DFT results

Compound & System & Functional & Remark & Result \\
\hline
an adlayer of AlCl on Ru(0001) & 1.02 nm² cell & rev-vdW-DF2 & not checked against measurements; at best metastable in rev-vdW-DF2 & ΔE$_{ads}$ per adsorbate (mean, 11.8 nm^-2, negative = exothermic) -2.91 eV \\
an adlayer of CH3 on Co/Si-terminated CoSi2(110) & 1.21 nm² cell & optB88-vdW//rev-vdW-DF2 & not checked against measurements & ΔE$_{ads}$ per adsorbate (mean, 0.8 nm^-2, negative = exothermic) -2.28 eV; ΔE$_{ads}$ per adsorbate (mean, 3.3 nm^-2, negative = exothermic) -2.18 eV; ΔE$_{ads}$ per adsorbate (mean, 4.9 nm^-2, negative = exothermic) -2.17 eV; ΔE$_{ads}$ per adsorbate (mean, 6.6 nm^-2, negative = exothermic) -2.11 eV; ΔE$_{ads}$ per adsorbate (mean, 8.2 nm^-2, negative = exothermic) -2.02 eV; ΔE$_{ads}$ per adsorbate (mean, 9.9 nm^-2, negative = exothermic) -1.94 eV \\